First-principles data

According to HSE06, Sc on Hf's site in HfO2 [Pca21] (charge +1, spin 1, about C1 symmetry, nucleus: O with 2 Hf at 2.03 to 2.13 Å and 1 Sc at 2.13 Å, 2.65 Å from the atom with the most spin) (remark: a lower, rearranged state exists; the electron may be partly the host's own) has a N_p↑ − N_p↓ in the atom's PAW sphere of 0.062 electrons.